Simulation summary

At the r²SCAN level, an O atom (neighbours In at 2.19 Å (which has 6 O), In at 2.25 Å (6 O), In at 2.32 Å (5 O), In at 2.35 Å (5 O); 2.6 Å from the defect) at an O vacancy (charge +1; the missing O was bonded to 3 In; nearest metals In at 1.8 Å, In at 2.3 Å, In at 2.7 Å, In at 3.8 Å and In at 3.9 Å) in amorphous indium gallium zinc oxide with an atomic ratio of In:Ga:Zn = 4:1:1 (remark: a learned potential made the glass; it may ionize in a larger cell; this form is never the stable one in HSE06) shows a net s spin on the atom (in its PAW sphere) of 0.010 electrons and a net p spin on the atom (in its PAW sphere) of 0.057 electrons.
According to r²SCAN, an O atom (neighbours Ga at 1.85 Å (which has 4 O), Zn at 1.96 Å (3 O), Zn at 1.99 Å (5 O); 2.73 Å from the defect) at an O vacancy (charge +1; the missing O was bonded to 1 In, 1 Ga and 1 Zn; nearest metals In at 1.8 Å, Ga at 2.2 Å, Zn at 2.2 Å, Zn at 2.8 Å and Ga at 3.0 Å) in a-InGaZnO<sub>4</sub> model prepared by cooling at 3 K/ps (remark: a learned potential made the glass; it may ionize in a larger cell; this form is never the stable one in HSE06) has a net s spin on the atom (in its PAW sphere) of 0.009 electrons and a net p spin on the atom (in its PAW sphere) of 0.040 electrons.
At the r²SCAN level, an O atom (neighbours Zn at 2.00 Å (which has 5 O), Zn at 2.00 Å (4 O), Zn at 2.07 Å (4 O), In at 2.12 Å (3 O); 4.07 Å from the defect) at an O vacancy holding one H (charge 0; as H on metal; the missing O was bonded to 2 In and 2 Zn; nearest metals Zn at 1.9 Å, Zn at 2.1 Å, In at 2.1 Å, In at 2.3 Å and In at 3.7 Å) in amorphous indium gallium zinc oxide with an atomic ratio of In:Ga:Zn = 5:1:6 (remark: a learned potential made the glass; this form is never the stable one in HSE06) shows a net s spin on the atom (in its PAW sphere) of 0.002 electrons and a net p spin on the atom (in its PAW sphere) of 0.070 electrons.
According to HSE06 on r²SCAN geometries, an O atom (neighbours Ga at 1.82 Å (which has 4 O), Ga at 1.85 Å (3 O), Ga at 2.18 Å (5 O); 2.17 Å from the defect) at an O vacancy holding one H (charge 0; as H on metal; the missing O was bonded to 3 Ga; nearest metals Ga at 2.2 Å, Ga at 2.4 Å, Ga at 2.6 Å, Ga at 3.1 Å and Ga at 3.3 Å) in amorphous Ga<sub>2</sub>O<sub>3</sub> (remark: a learned potential made the glass; this form is never the stable one in HSE06) has a net s spin on the atom (in its PAW sphere) of 0.006 electrons and a net p spin on the atom (in its PAW sphere) of 0.048 electrons.
According to r²SCAN, an O atom (neighbours Ga at 1.82 Å (which has 3 O), In at 2.14 Å (5 O), In at 2.20 Å (5 O), Ga at 2.34 Å (5 O); 3.16 Å from the defect) at an O vacancy (charge +1; the missing O was bonded to 1 In and 2 Ga; nearest metals Ga at 1.7 Å, In at 1.9 Å, Ga at 2.3 Å, Ga at 3.2 Å and Ga at 3.4 Å) in amorphous In-Ga oxide (In:Ga = 1:5) (remark: a learned potential made the glass; this form is never the stable one in HSE06) has a net s spin on the atom (in its PAW sphere) of 0.004 electrons and a net p spin on the atom (in its PAW sphere) of 0.058 electrons.
At the r²SCAN level, an In atom (neighbours O at 2.06, 2.08, 2.08, 2.18 and 2.22 Å; nearest metal Zn at 2.94 Å; 6.5 Å from the defect) at an O vacancy holding one H (charge 0; as H on metal; the missing O was bonded to 1 In and 2 Zn; nearest metals Zn at 1.8 Å, In at 2.2 Å, Zn at 2.5 Å, Zn at 2.8 Å and Zn at 3.0 Å) in amorphous In-Ga-Zn oxide (In:Ga:Zn = 1:3:6) (remark: a learned potential made the glass; it may ionize in a larger cell; this form is never the stable one in HSE06) shows a net s spin on the atom (in its PAW sphere) of 0.004 electrons, a net p spin on the atom (in its PAW sphere) of 0.000 electrons and a net d spin on the atom (in its PAW sphere) of 0.000 electrons.
At the r²SCAN level, an O atom (neighbours Ga at 1.80 Å (which has 3 O), Zn at 1.87 Å (4 O), Zn at 1.94 Å (4 O); 1.63 Å from the defect) at an O vacancy (charge +1; the missing O was bonded to 1 Ga and 2 Zn; nearest metals Ga at 1.5 Å, Zn at 2.1 Å, Zn at 2.2 Å, Ga at 2.9 Å and Ga at 3.2 Å) in amorphous oxide of Ga and Zn in the atomic ratio 1:1 (remark: a learned potential made the glass; this form is never the stable one in HSE06) shows a net s spin on the atom (in its PAW sphere) of 0.007 electrons and a net p spin on the atom (in its PAW sphere) of 0.063 electrons.
According to LAK on r²SCAN geometries, an In atom (neighbours O at 2.04, 2.05, 2.09 and 2.09 Å; nearest metal Ga at 2.83 Å; 4.62 Å from the defect) at an O vacancy holding one H (charge 0; as H on metal; the missing O was bonded to 2 Ga and 1 Zn; nearest metals Ga at 1.7 Å, Zn at 2.0 Å, Ga at 2.8 Å, Ga at 3.3 Å and Ga at 3.3 Å) in amorphous indium gallium zinc oxide with an atomic ratio of In:Ga:Zn = 1:3:2 (remark: a learned potential made the glass; it may ionize in a larger cell; this form is never the stable one in HSE06) has a net s spin on the atom (in its PAW sphere) of 0.006 electrons, a net p spin on the atom (in its PAW sphere) of 0.000 electrons and a net d spin on the atom (in its PAW sphere) of 0.004 electrons.
At the HSE06 on r²SCAN geometries level, a Ga atom (neighbours O at 1.78, 1.81 and 1.87 Å; nearest metal Ga at 2.90 Å; 1.55 Å from the defect) at an O vacancy (charge +1; the missing O was bonded to 1 In and 2 Ga; nearest metals Ga at 1.5 Å, Ga at 1.8 Å, In at 2.2 Å, Ga at 3.4 Å and In at 3.4 Å) in amorphous indium gallium zinc oxide with an atomic ratio of In:Ga:Zn = 1:4:1 (remark: a learned potential made the glass; this form is never the stable one in HSE06) shows a net s spin on the atom (in its PAW sphere) of 0.043 electrons, a net p spin on the atom (in its PAW sphere) of 0.076 electrons and a net d spin on the atom (in its PAW sphere) of 0.020 electrons.
At the r²SCAN level, an In atom (neighbours O at 2.04, 2.11, 2.12, 2.13 and 2.46 Å; nearest metal In at 3.33 Å; 2.45 Å from the defect) at an O vacancy (charge +1; the missing O was bonded to 2 In, 1 Ga and 1 Zn; nearest metals Ga at 1.9 Å, In at 2.4 Å, In at 2.5 Å, Zn at 2.5 Å and In at 3.6 Å) in amorphous In-Ga-Zn oxide (In:Ga:Zn = 3:1:1) (remark: a learned potential made the glass; it may ionize in a larger cell; this form is never the stable one in HSE06) shows a net s spin on the atom (in its PAW sphere) of 0.006 electrons, a net p spin on the atom (in its PAW sphere) of 0.000 electrons and a net d spin on the atom (in its PAW sphere) of 0.000 electrons.
At the HSE06 on r²SCAN geometries level, an In atom (neighbours O at 2.07, 2.07, 2.09, 2.21 and 2.41 Å; nearest metal Zn at 2.89 Å; 4.46 Å from the defect) at an O vacancy (charge +1; the missing O was bonded to 1 In and 3 Zn; nearest metals Zn at 1.6 Å, Zn at 1.9 Å, In at 2.5 Å, Zn at 3.2 Å and Zn at 3.5 Å) in amorphous indium gallium zinc oxide with an atomic ratio of In:Ga:Zn = 2:1:2 (remark: a learned potential made the glass; this form is never the stable one in HSE06) shows a net s spin on the atom (in its PAW sphere) of 0.002 electrons, a net p spin on the atom (in its PAW sphere) of 0.001 electrons and a net d spin on the atom (in its PAW sphere) of 0.000 electrons.
At the LAK on r²SCAN geometries level, an O atom (neighbours Zn at 1.97 Å (which has 4 O), Zn at 2.14 Å (4 O), In at 2.25 Å (6 O), In at 2.34 Å (5 O), In at 2.62 Å (6 O); 2.53 Å from the defect) at interstitial H (charge 0; as H on metal; nearest metals Zn at 1.8 Å, Zn at 2.0 Å, In at 2.2 Å, Zn at 3.1 Å and Zn at 3.1 Å) in amorphous oxide of In and Zn in the atomic ratio 1:2 (remark: a learned potential made the glass; the structure isn't a minimum in HSE06; this form is never the stable one in HSE06) shows a net s spin on the atom (in its PAW sphere) of 0.002 electrons and a net p spin on the atom (in its PAW sphere) of 0.079 electrons.
At the LAK on r²SCAN geometries level, an O atom (neighbours Ga at 1.84 Å (which has 3 O), Zn at 1.89 Å (4 O), Zn at 2.01 Å (4 O), Zn at 2.41 Å (4 O); 2.44 Å from the defect) at an O vacancy (charge +1; the missing O was bonded to 1 Ga and 3 Zn; nearest metals Ga at 1.7 Å, Zn at 1.9 Å, Zn at 2.2 Å, Zn at 2.7 Å and Zn at 3.3 Å) in amorphous Ga-Zn oxide (Ga:Zn = 1:5) (remark: a learned potential made the glass; the structure isn't a minimum in HSE06; this form is never the stable one in HSE06) shows a net s spin on the atom (in its PAW sphere) of 0.003 electrons and a net p spin on the atom (in its PAW sphere) of 0.064 electrons.
According to HSE06 on r²SCAN geometries, an In atom (neighbours O at 2.03, 2.10, 2.13, 2.23 and 2.31 Å; nearest metal Ga at 2.86 Å; 4.9 Å from the defect) at an O vacancy holding one H (charge 0; as H on metal; the missing O was bonded to 1 In and 2 Ga; nearest metals Ga at 1.9 Å, In at 2.1 Å, Ga at 2.6 Å, Zn at 2.7 Å and In at 3.3 Å) in amorphous In-Ga-Zn oxide (In:Ga:Zn = 1:2:1) (remark: a learned potential made the glass; this form is never the stable one in HSE06) has a net s spin on the atom (in its PAW sphere) of 0.003 electrons, a net p spin on the atom (in its PAW sphere) of 0.003 electrons and a net d spin on the atom (in its PAW sphere) of 0.001 electrons.
At the LAK on r²SCAN geometries level, a Ga atom (neighbours O at 1.85, 1.92, 1.94, 2.01 and 2.02 Å; nearest metal Ga at 3.01 Å; 4.06 Å from the defect) at an O vacancy (charge +1; the missing O was bonded to 3 Ga; nearest metals Ga at 1.5 Å, Ga at 1.9 Å, Ga at 2.2 Å, Ga at 3.2 Å and Ga at 3.6 Å) in amorphous oxide of Ga and Zn in the atomic ratio 5:1 (remark: a learned potential made the glass; this form is never the stable one in HSE06) shows a net s spin on the atom (in its PAW sphere) of 0.001 electrons, a net p spin on the atom (in its PAW sphere) of 0.003 electrons and a net d spin on the atom (in its PAW sphere) of 0.001 electrons.
At the HSE06 on r²SCAN geometries level, a Zn atom (neighbours O at 1.94, 1.95 and 1.99 Å; nearest metal Zn at 2.85 Å; 1.87 Å from the defect) at an O vacancy (charge +1; the missing O was bonded to 1 In, 1 Ga and 2 Zn; nearest metals Zn at 1.9 Å, Zn at 1.9 Å, In at 2.2 Å, Ga at 2.9 Å and Ga at 3.6 Å) in amorphous indium gallium zinc oxide with an atomic ratio of In:Ga:Zn = 1:1:2 (remark: a learned potential made the glass; it may ionize in a larger cell; this form is never the stable one in HSE06) shows a net s spin on the atom (in its PAW sphere) of 0.044 electrons, a net p spin on the atom (in its PAW sphere) of 0.042 electrons and a net d spin on the atom (in its PAW sphere) of 0.006 electrons.